Computed values

## tetragonal Ag5Au3Te4 in #80
r²SCAN+rVV10 results
crystal density: 9.63 g/cc
E_hull (compound itself excluded from the hull): 30 meV per atom
cohesive energy per atom: 3.16 eV/atom

## orthorhombic Ba2Ag4O3 in #63
DFT-r2SCAN results
crystal density: 7.35 g/cc
E_hull (compound itself excluded from the hull): 104 meV per atom
cohesive energy per atom: 3.93 eV/atom
D(EF): 0.18 per eV per atom